1. triclinic RuHg7As8P8 (P1): r2SCAN+rVV10 formation energy 0.12 eV per atom
2. hexagonal Zr5TiN6 (zirconium titanium nitride) (P63/mcm), (11-21) face: r2SCAN E_surf 2.18 J m⁻²
3. tetragonal PbBi2O6 (lead bismuth oxide) (P42/mnm): r2SCAN calculated VBM–CBM gap 0.00 eV [measured: PbBi2O6 (PbSb2O6 type, P-31m): optical gap = 1.92 eV (diffuse reflectance)]
4. monoclinic NbPdTe2 (niobium palladium telluride) (P21/c), (100) face: r2SCAN+rVV10 vacuum work function 4.63 eV
5. alpha-Zn3P2 (P42/nmc): r2SCAN+rVV10 bulk modulus K 77 GPa
6. Hf4ZrN5 (I4/m), (001) surface: r2SCAN molecular NH3 adsorption energy (DFT, r2SCAN) -1.02 eV
7. rhombohedral Fe-Co-Al compound Fe2Co2Al (R-3m), (01-15) face: r2SCAN (remark: on (01−15), next to Co and Fe) final-state energy for H2O dissociation onto adjacent sites (r2SCAN) -1.56 eV
8. iridarsenite (IrAs2): a search for surface states (r2SCAN+rVV10) (remark: may differ on a face or cut of like energy) surface band gap (semilocal DFT) 0.34 eV